Computed values

| crystal | case | theory | remark | harmonic free energy of adsorption at 10 Pa and 200 °C [eV] | harmonic free energy of adsorption at 10 Pa and 300 °C [eV] | harmonic free energy of adsorption at 10 Pa and 400 °C [eV] |
|---|---|---|---|---|---|---|
| AlH2F adsorbed on Mo(110) | - | r2SCAN+rVV10//rev-vdW-DF2 | the same calculation in rev-vdW-DF2 missed its lab check on binding energies; some starts fell apart, so it may be short-lived | -2.14 | -1.90 | -1.65 |
| Si2Cl6 on Si-terminated NbSi2(10-12) | - | rev-vdW-DF2 | this method missed its lab check on binding energies | 0.79 | 1.05 | 1.31 |
| dmbd adsorbed on Ru(10-15) | dmbd: 2,3-dimethylbutadiene | r2SCAN+rVV10//rev-vdW-DF2 | the same calculation in rev-vdW-DF2 missed its lab check on binding energies | -2.25 | -1.97 | -1.69 |
| CH3NH2 adsorbate on the Ni/Si-terminated NiSi(111) facet | - | RPBE//rev-vdW-DF2 | the same calculation in rev-vdW-DF2 missed its lab check on binding energies | 0.42 | 0.66 | 0.91 |